[DFT (LDA)] hexagonal BaIrGa₂ (space group P6₃/mmc, No. 194): density of states within about 0.2 eV of the Fermi energy = 0.770 states/eV per atom
[DFT-PBEsol] FeCo3Zn4 (space group P4/mmm), +3% biaxial strain in the (001) plane: density of states within about 0.2 eV of the Fermi energy = 1.369 states/eV per atom, spin polarization near E_F = -77.93 %, maximum site-projected spin moment = 2.375 μB, energy relative to the unstrained structure = 4.954 meV atom⁻¹, mean in-plane stress (negative in compression) = 1.690 GPa
[OFR2] Pt3TeS3Se2 (space group P3m1): density of states within about 0.2 eV of the Fermi energy = 0.172 states/eV per atom
[HSE06+D3(BJ)] W2SeTe3 (space group Pm), +2.25% biaxial strain in the (001) plane, other dimensions held: density of states within about 0.2 eV of the Fermi energy = 0.101 states/eV per atom
[DFT-r2SCAN] tetragonal V₂CrTi (space group P4/mmm, No. 123): density of states within about 0.2 eV of the Fermi energy = 1.586 states/eV per atom, ⟨v_F⟩ = 3.524 10⁵ m/s, Hill-averaged shear modulus G_H = 33.82 GPa, Young's modulus (Voigt–Reuss–Hill average) = 95.52 GPa, elastic stiffness coefficient c11 = 241.3 GPa, elastic stiffness coefficient c12 = 164.2 GPa
[MGGAC] tetragonal Mn₂NiSi (space group I4/mmm, No. 139) (remark: doubtful): density of states within about 0.2 eV of the Fermi energy = 0.454 states/eV per atom, spin polarization near E_F = 40.77 %, maximum site-projected spin moment = 3.442 μB
[GAM] orthorhombic WRu₃ (space group Imm2, No. 44), -4.5% uniaxial deformation along [001]: density of states within about 0.2 eV of the Fermi energy = 0.832 states/eV per atom, ⟨v_F⟩ = 4.403 10⁵ m/s
[DFT-HSE06] orthorhombic TaCo (space group Cmcm, No. 63): density of states within about 0.2 eV of the Fermi energy = 0.232 states/eV per atom, ⟨v_F⟩ = 3.415 10⁵ m/s, Hill-averaged shear modulus G_H = 119.9 GPa, Young's modulus (Voigt–Reuss–Hill average) = 311.1 GPa, polycrystalline Poisson's ratio ν (Hill average) = 0.297, speed of sound (longitudinal, polycrystalline) = 5.394 km/s
[DFT-r2SCAN] CsCl-type cadmium oxide, pressure: 3 GPa: density of states within about 0.2 eV of the Fermi energy = 0.260 states/eV per atom, ⟨v_F⟩ = 1.486 10⁵ m/s
[TM] tetragonal BaAu₂Al₂ (space group P4/nmm, No. 129): density of states within about 0.2 eV of the Fermi energy = 0.615 states/eV per atom
[DFT-r2SCAN] monoclinic MgBi₂O₆ (space group C2/m, No. 12) (remark: doubtful: the average over energy may be far from the value at the Fermi level itself, and can even change the other way): density of states within about 0.2 eV of the Fermi energy = 0.227 states/eV per atom
[DFT-PBEsol] Co2Al2Si (space group P-3m1): density of states within about 0.2 eV of the Fermi energy = 0.610 states/eV per atom, Hill-averaged shear modulus G_H = 100.3 GPa, Young's modulus (Voigt–Reuss–Hill average) = 252.0 GPa, elastic stiffness coefficient c11 = 302.5 GPa, elastic stiffness coefficient c12 = 136.7 GPa, elastic stiffness coefficient c13 = 91.08 GPa
[DFT-PBEsol] rhombohedral Li₂TaBiSe₆ (space group R3̄, No. 148) (remark: doubtful): density of states within about 0.2 eV of the Fermi energy = 0.703 states/eV per atom
[DFT-r2SCAN] monoclinic WVSiGe₃ (space group C2, No. 5): density of states within about 0.2 eV of the Fermi energy = 0.497 states/eV per atom
[DFT-PBEsol] BaPb5 (space group P6/mmm), on the lattice of BaSn5 (remark: doubtful): density of states within about 0.2 eV of the Fermi energy = 0.428 states/eV per atom
[DFT-PBEsol] CoCuAl2 (space group I4/mmm), +2% uniaxial strain along [110]: density of states within about 0.2 eV of the Fermi energy = 0.482 states/eV per atom, energy relative to the unstrained structure = 1.694 meV atom⁻¹, stress along the uniaxial loading direction (positive for tension) = 2.072 GPa
[PBEsol+SOC] cubic HfFe₂ (space group Fd3̄m, No. 227), keeping the HfMo₂ lattice: density of states within about 0.2 eV of the Fermi energy = 0.597 states/eV per atom, maximum site-projected spin moment = 2.356 μB, largest magnitude of the atomic orbital moment μ_L = 0.061 μB
[vdW-DF-cx] hexagonal Sc₃Ir₂Ag₃ (space group P6̄2m, No. 189): density of states within about 0.2 eV of the Fermi energy = 0.467 states/eV per atom
[DFT-r2SCAN] rhombohedral Mg₂Sc₂Pt₃ (space group R3̄m, No. 166), under biaxial strain of +1.5% in the (0001) plane: density of states within about 0.2 eV of the Fermi energy = 0.540 states/eV per atom, energy relative to the unstrained structure = 5.013 meV atom⁻¹, mean in-plane stress (negative in compression) = 2.885 GPa
[DFT-PBEsol] cubic ZrMo₂Mn (space group F4̄3m, No. 216): density of states within about 0.2 eV of the Fermi energy = 0.780 states/eV per atom, ⟨v_F⟩ = 4.052 10⁵ m/s
[DFT-PBEsol] rhombohedral Fe₃In₂ (space group R3̄m, No. 166): density of states within about 0.2 eV of the Fermi energy = 0.895 states/eV per atom, spin polarization near E_F = -50.48 %, maximum site-projected spin moment = 2.033 μB
[DFT-r2SCAN] hexagonal Ni₃In (space group P6₃/mmc, No. 194), under biaxial strain of +4.5% in the (0001) plane: density of states within about 0.2 eV of the Fermi energy = 0.802 states/eV per atom, spin polarization near E_F = -46.77 %, maximum site-projected spin moment = 0.313 μB
[OFR2] tetragonal V₅Pd (space group P4/mmm, No. 123), under biaxial strain of -0.8% in the (001) plane: density of states within about 0.2 eV of the Fermi energy = 1.082 states/eV per atom
[DFT-PBEsol] monoclinic HfZrS₃ (space group C2/m, No. 12): density of states within about 0.2 eV of the Fermi energy = 0.426 states/eV per atom